{"compound": "gaseous ZnHCl", "method": "PBE0-D3(BJ)", "distance from the central Zn to the ligand H atom [Å]": 1.502, "distance from the central Zn to the ligand Cl atom [Å]": 2.084, "IAO atomic charge at the Zn center [e]": 1.16, "atoms-in-molecules (AIM) charge of the central Zn atom [e]": 0.89}
{"compound": "gaseous ZnH(NH2)⁺", "system": "doublet, cation of: amidohydridozinc", "method": "ωB97X-D3(BJ)", "Zn–H distance (center to ligand) [Å]": 1.503, "d(Zn–N) [Å]": 1.983, "H–Zn–N valence angle [°]": 180}